DFT-HSE06 run on orthorhombic Ba₂CuGa₇ (#35), Sn_Ga center (site 1 of 5), substituted fraction x = 1/21 (remark: doubtful) finished: N(E) within ~0.4 eV of E_F = 0.289 states/eV per atom
DFT-HSE06 run on L21 Co₂FeAl, Cu_Fe center, doped with 12.5% copper finished: N(E) within ~0.4 eV of E_F = 0.231 states/eV per atom, spin polarization near the Fermi level = 12.17 %, total spin magnetic moment of the cell = 39 Bohr magnetons, maximum local spin moment = 3.171 Bohr magnetons
DFT-PBEsol run on tetragonal La₂InGa (#123), Cu_Ga center, substituted fraction x = 1/8 finished: N(E) within ~0.4 eV of E_F = 0.759 states/eV per atom
DFT (LDA) run on hexagonal Ti₄SiC₂Sb (#187) finished: N(E) within ~0.4 eV of E_F = 0.539 states/eV per atom
DFT-PBEsol run on trigonal TiWP₂ (#164), Ti_W⁰ center, 36-site supercell finished: N(E) within ~0.4 eV of E_F = 0.477 states/eV per atom
HSE12s run on trigonal Mg₃RhPt₂In₃ (#157) finished: N(E) within ~0.4 eV of E_F = 0.359 states/eV per atom
DFT-r2SCAN run on orthorhombic Sc₂Pt₅Ge (#55), Au_Pt center (site 2 of 3), doped with 5% gold finished: N(E) within ~0.4 eV of E_F = 0.443 states/eV per atom
r²SCAN-L run on orthorhombic LaAl (#63), Cd_Al center (4-fold site), doped with 6.25% cadmium finished: N(E) within ~0.4 eV of E_F = 0.692 states/eV per atom